PBE0-D3(BJ) on r2SCAN+rVV10 geometries gives the reaction Ca-O + NH3 → Ca-NH2 + H-O of one molecule with one Ca-O bond in vitreous CaMgSi2O6 (at a representative 2.41 Å Ca–O bond, with the attacked Ca coordinated by 7 O, and the leaving O by 1 Si and 3 Ca at 98°, 101° and 161° to that bond) (remark: barely checked against measurements; a learned potential made the glass; other bonds change too; probably about 0.2 eV too low, to judge by coupled cluster on molecules; the search is unsure in glasses with a metal; the attacked bond doesn't fully break) an activation barrier (from the molecule's lowest state beside the bond) of 1.48 eV.

HSE06-D3(BJ)//r2SCAN+rVV10 with a ωB97M-V cluster correction gives the etch step (*O)3SiF + CF4(g) → (*O)2SiF2 + *OCF3 (CF4 breaking the Si-O back bond) on a-SiO2 with 4.1 surface OH sites per nm² (cleavage of the 1.63 Å bond of the Si initially coordinated by F at 1.58 Å and O at 1.60, 1.61 and 1.63 Å, cell area 1.45 nm²) (remark: r2SCAN+rVV10 missed its lab check on barriers; one patch of a glass that a learned potential made; one site of one small amorphous model; the reference surface relaxed to a lower form; the surface is metastable, as it has a lower form) an activation barrier (from the adsorbed state) of 3.19 eV, a transition-state energy (relative to the separated reactants) of 2.92 eV, a reverse barrier of 4.30 eV and an overall barrier (largest rise from any state to a later one) of 3.19 eV.

RPBE//r2SCAN+rVV10 predicts that the etch step (*Cl)2(*O)2(*OH)3YCl → the surface without it + YCl3(g) (YCl3 leaving; once the site has reacted with 3 HCl) on bare bixbyite Y2O3(111) (1.94 nm² cell) (remark: not checked against measurements; it's only for a move to another site; the saddle may be that of another motion) has an activation barrier of 1.17 eV, a reverse barrier (from the adsorbed products) of 0.92 eV and an overall barrier (largest rise from any state to a later one, desorption included) of 2.93 eV.

HSE06-D3(BJ)//r2SCAN+rVV10 gives the reaction SnH2* → Sn* + H2(g) (elimination from an adsorbed fragment; the group's H leaves with one of its own H atoms) bridging the two atoms of one dimer (Ge and Ge) on otherwise adsorbate-free Ge(001)-(2×1) (in-plane supercell area 2.56 nm²) (remark: not checked against measurements; the surface rearranged as it relaxed) an activation barrier (from the start of the path) of 0.89 eV and a reverse barrier (from the adsorbed products) of 0.73 eV.

r2SCAN+rVV10 predicts that the reaction O-H* + WF6 → O-WF5* + HF (first ligand exchange) on (0001)-oriented beta-Si3N4 with surface concentrations of 6.0 OH/nm2 and 6.0 NH/nm2 (A_cell = 1.50 nm²) (remark: this method missed its lab check on barriers; a lower path may exist; other bonds change too) has an activation barrier (from the adsorbed state) of 1.15 eV and an overall barrier (largest rise from any state to a later one, desorption included) of 1.15 eV.

rev-vdW-DF2//r2SCAN+rVV10 predicts that the etch step *Ta + *OH + HF(g) → *Ta-F + H2O(g) (HF turning OH into H2O) on amorphous Ta2O5 with 4.7 OH per nm² (at a site with one Ta that starts bonded to O at 1.90, O at 1.90, O at 1.90, O at 2.04, O at 2.09 and O at 2.10 Å, 1.27 nm² cell) (remark: not checked against measurements; a higher saddle may lie on the way; one patch of a glass that a learned potential made; other bonds change too; the saddle covers only a later part of the step; the surface is metastable, as it has a lower form) has an activation barrier (from the adsorbed state) of 0.53 eV.

r2SCAN+rVV10 gives the reaction SnH4(g) + H* → SnH3* + H2(g) (exchange with a surface group; the two bonds swap partners) at a surface Sn atom next to Ge on H-covered Ge(001)-2×1 (2.56 nm² cell) (remark: not checked against measurements) an activation barrier (from the adsorbed state) of 1.21 eV, a transition-state energy (relative to the separated reactants) of 0.97 eV, a reverse barrier (from the adsorbed products) of 1.84 eV and an overall barrier (largest rise from any state to a later one, desorption included) of 1.21 eV.

r2SCAN+rVV10 predicts that the etch step *Al + *OH + HF(g) + H2O(g) → *Al-F + H2O(g) + H2O(g) (HF turning OH into H2O, with H2O as the proton's relay) on hydroxylated α-Al2O3(0001), with 15.3 bridging OH per nm² (1.37 nm² cell) (remark: not checked against measurements; a lower path may exist; a surface atom is also pulled from its site) has an activation barrier (from the adsorbed state) of 1.61 eV, a transition-state energy (relative to the separated reactants) of 0.22 eV and a reverse barrier (from the adsorbed products) of 0.36 eV.

ωB97M-V//r2SCAN+rVV10 gives the ligand transfer F* + TiBr4 → Br* + TiFBr3, which hands Br to a top Zn atom (originally bonded to 4 F and 1 O) on fluorinated wz-ZnO(10-10), 11.9 F nm⁻² (1.34 nm² slab cell) (remark: r2SCAN+rVV10 missed its lab check on barriers; a higher saddle may lie on the way; a ligand has nearly transferred in the adsorbed state; a lower path may exist; the barrier may be largely the molecule's release from another site; the surface is metastable, as it has a lower form) an activation barrier (from the adsorbed state) of 0.99 eV and an overall barrier (largest rise from any state to a later one, desorption included) of 0.99 eV.

HSE06-D3(BJ)//r2SCAN+rVV10 gives the reaction O-ZnCl* + H2O → O-Zn(OH)* + HCl (co-reactant's ligand exchange; following O-H* + ZnCl2 → O-ZnCl* + HCl; the grafted Zn is bonded to one O and one OH of the surface) on hydroxylated bixbyite In2O3(111) (3.4 bridging OH nm⁻²) (in-plane supercell area 1.78 nm²) (remark: r2SCAN+rVV10 missed its lab check on barriers; a lower path may exist; no saddle was found) an activation barrier (from the adsorbed state) of 2.55 eV.

rev-vdW-DF2//r2SCAN+rVV10 gives the etch step *RuO3 + *Cl → RuO3Cl(g) (the Ru is an adatom, and takes Cl from the terrace) on (10-10) surface of ruthenium carrying 6.5 Cl per nm² on the terrace (0.92 nm² slab cell) (remark: not checked against measurements; a higher saddle may lie on the way; its electronic state is in doubt; r2SCAN+rVV10's magnetism here may be an artefact) an activation barrier of 0.39 eV and a reverse barrier (from the adsorbed products) of 0.91 eV.

RPBE//r2SCAN+rVV10 gives the reaction O-H* + GaMe3 → O-GaMe2* + CH4 (first ligand exchange) on hydroxylated m-HfO2(-111) (2.3 terminal OH, 2.3 bridging OH and 2.3 H2O per nm²) (in-plane supercell area 1.31 nm²) (remark: r2SCAN+rVV10 missed its lab check on barriers; other bonds change too) an activation barrier (from the adsorbed state) of 0.45 eV and an overall barrier (largest rise from any state to a later one, desorption included) of 0.76 eV.